Simulation summary

[DFT (r2SCAN)] W7Ni6 (space group R-3m), (10-11) surface, 4.1 Å film: mean distance to the closest neighbouring atom = 2.442 angstrom, slab thickness between the outermost nuclei = 3.301 angstrom, minimum interatomic distance = 2.348 angstrom